Simulation summary

When a Ga-for-Si substitution (Ga_Si) (site 4 of 4) in SnGe5Si2 (space group P3m1) (substituted fraction x = 1/12) is calculated with DFT-LDA (remark: doubtful: it includes the strain energy of another functional's geometry), the energy of substitution is -0.25 eV.
We ran r²SCAN on a neutral As antisite on the Tl site (As_Tl) (next to 1 Ag, 1 As, 6 Se and 2 Tl) in AgTl2AsSe4 (space group P1) (supercell of 32 atoms) and found that its theoretical widest band gap in the vicinity of the Fermi level is 0.799 eV and its theoretical highest occupied to lowest unoccupied eigenvalue gap is 0.799 eV.